Simulation summary

| Formula | Symmetry | Functional | Result |
|---|---|---|---|
| tetragonal intermetallic Ca5MgGa4 | No. 123 | r2SCAN | average QTAIM charge of Ca 1.28 e; average QTAIM charge of Mg -0.80 e; average QTAIM charge of Ga -1.40 e |
| NaCl-type BiPu | - | r²SCAN+rVV10 | average QTAIM charge of Pu 1.41 e; average QTAIM charge of Bi -1.41 e |
| monoclinic NaN4H12B | No. 9 | r2SCAN | average QTAIM charge of Na 0.88 e; average QTAIM charge of B 1.80 e; average QTAIM charge of N -0.78 e; average QTAIM charge of H 0.04 e |
| MgZn2-type Au2K | - | r2SCAN | average QTAIM charge of K 0.76 e; average QTAIM charge of Au -0.38 e |
| hexagonal intermetallic Mg15In | No. 187 | r2SCAN | average QTAIM charge of In -2.94 e |
| RbPb2MoF8 | P2/m | r²SCAN+U | average QTAIM charge of Rb 0.90 e; average QTAIM charge of Pb 1.62 e; average QTAIM charge of Mo 2.18 e; average QTAIM charge of F -0.79 e |
| tetragonal intermetallic Sc3Ga2Al | No. 123 | r2SCAN | average QTAIM charge of Sc 1.34 e; average QTAIM charge of Ga -1.39 e; average QTAIM charge of Al -1.23 e |
| orthorhombic C8N2F4 | No. 19 | r²SCAN+rVV10 | average QTAIM charge of C 0.64 e; average QTAIM charge of N -1.22 e; average QTAIM charge of F -0.66 e |
| monoclinic La3Te2S | No. 12 | r²SCAN+rVV10 | average QTAIM charge of La 1.49 e; average QTAIM charge of Te -1.41 e; average QTAIM charge of S -1.66 e |
| stannite Cu2CdSiTe4 | I-42m | r²SCAN+rVV10 | average QTAIM charge of Cu 0.21 e; average QTAIM charge of Cd 0.58 e; average QTAIM charge of Si 0.80 e; average QTAIM charge of Te -0.45 e |
| tetragonal intermetallic Ti2VFe | No. 123 | r2SCAN | average QTAIM charge of Ti 1.06 e; average QTAIM charge of V -0.55 e; average QTAIM charge of Fe -1.58 e |
| ScHf2TiP4 | P2/m | r2SCAN | average QTAIM charge of Sc 1.64 e; average QTAIM charge of Hf 1.85 e; average QTAIM charge of Ti 1.53 e; average QTAIM charge of P -1.72 e |
| rhombohedral Y6Se3S2 | No. 166 | r²SCAN+rVV10 | average QTAIM charge of Y 1.42 e; average QTAIM charge of Se -1.63 e; average QTAIM charge of S -1.80 e |
| orthorhombic La4As2S9 | No. 60 | r²SCAN+rVV10 | average QTAIM charge of La 1.94 e; average QTAIM charge of As 0.80 e; average QTAIM charge of S -1.04 e |
| orthorhombic cesium sodium tin fluoride CsNaSnF6 | No. 60 | r2SCAN | average QTAIM charge of Cs 0.94 e; average QTAIM charge of Na 0.91 e; average QTAIM charge of Sn 2.83 e; average QTAIM charge of F -0.78 e |
| orthorhombic intermetallic TiInBi | No. 46 | r2SCAN | average QTAIM charge of Ti 0.98 e; average QTAIM charge of In -0.32 e; average QTAIM charge of Bi -0.66 e |
| triclinic Yb2SiO7C | No. 2 | r2SCAN | average QTAIM charge of Yb 2.25 e; average QTAIM charge of Si 3.31 e; average QTAIM charge of C 2.41 e; average QTAIM charge of O -1.46 e |
| cubic intermetallic ScHfCu2 | No. 225 | r2SCAN | average QTAIM charge of Sc 1.54 e; average QTAIM charge of Hf 1.31 e; average QTAIM charge of Cu -1.43 e |
| monoclinic cesium lutetium nickel selenide CsLuNiSe3 | No. 11 | r²SCAN+rVV10 | average QTAIM charge of Cs 0.80 e; average QTAIM charge of Lu 1.90 e; average QTAIM charge of Ni 0.51 e; average QTAIM charge of Se -1.07 e |
| Ce6PaO12 | R-3 | r²SCAN+U | average QTAIM charge of Ce 2.19 e; average QTAIM charge of Pa 2.91 e; average QTAIM charge of O -1.34 e |
| Rb3Ta2BS11 | Cc | r²SCAN+rVV10 | average QTAIM charge of Rb 0.84 e; average QTAIM charge of Ta 2.10 e; average QTAIM charge of B 1.72 e; average QTAIM charge of S -0.77 e |
| tetragonal barium palladium indium germanide Ba2Pd4InGe3 | No. 115 | r2SCAN | average QTAIM charge of Ba 1.27 e; average QTAIM charge of Pd -0.67 e; average QTAIM charge of In 0.38 e; average QTAIM charge of Ge -0.09 e |
| monoclinic potassium protactinium neptunium oxide K3PaNp2O9 | No. 5 | r²SCAN+U | average QTAIM charge of K 0.85 e; average QTAIM charge of Pa 2.95 e; average QTAIM charge of Np 2.71 e; average QTAIM charge of O -1.22 e |
| Mg6RhPd | I4/mmm | r2SCAN | average QTAIM charge of Mg 0.89 e; average QTAIM charge of Rh -3.12 e; average QTAIM charge of Pd -2.24 e |
| orthorhombic scandium platinum germanide Sc3Pt4Ge4 | No. 71 | r2SCAN | average QTAIM charge of Sc 1.63 e; average QTAIM charge of Pt -1.06 e; average QTAIM charge of Ge -0.16 e |
| orthorhombic calcium tungsten nitride Ca3WN4 | No. 62 | r2SCAN | average QTAIM charge of Ca 1.48 e; average QTAIM charge of W 2.34 e; average QTAIM charge of N -1.70 e |
| cubic intermetallic CrFeCoAl | No. 216 | r2SCAN | average QTAIM charge of Cr 0.57 e; average QTAIM charge of Fe -1.19 e; average QTAIM charge of Co -1.17 e; average QTAIM charge of Al 1.79 e |
| Mg2ZnSn2 | Ibam | r2SCAN | average QTAIM charge of Mg 1.48 e; average QTAIM charge of Zn -0.51 e; average QTAIM charge of Sn -1.23 e |
| LiAg2PO4 | I-4 | r2SCAN | average QTAIM charge of Li 0.90 e; average QTAIM charge of Ag 0.66 e; average QTAIM charge of P 3.85 e; average QTAIM charge of O -1.52 e |
| orthorhombic intermetallic AgAu | No. 59 | r2SCAN | average QTAIM charge of Ag 0.17 e; average QTAIM charge of Au -0.17 e |
| orthorhombic intermetallic Mg3Pt2Ga | No. 72 | r2SCAN | average QTAIM charge of Mg 1.56 e; average QTAIM charge of Pt -2.55 e; average QTAIM charge of Ga 0.41 e |
| tetragonal intermetallic ScCoSn4 | No. 140 | r2SCAN | average QTAIM charge of Sc 1.44 e; average QTAIM charge of Co -0.48 e; average QTAIM charge of Sn -0.24 e |